Calculated properties

r2SCAN gives CaAg3Ga (I4mm) a volume of 21.0 Å³/atom.